Within PW91, the (100) surface of TiTaSi4 (titanium tantalum silicide) [Pmma, No. 51] (3.6 Å thick film) is found to have an electronic DOS in a window of about ±0.2 eV centered on the Fermi energy of 0.688 states/eV per atom.

Within MACE-MPA-0 (machine-learned potential), Co3IrGa12 intermetallic [Amm2, No. 38] is found to have a volume per atom of 16.2 Å³ per atom.

Within EAM (force field), Pd2Au3Ag intermetallic [C2/m, No. 12] is found to have a B0 of 167 GPa.

Within GGA-PBEsol, hexagonal lutetium oxide (10-11) (8.1 Å thick film) is found to have an ionization potential (IP) of 5.53 eV.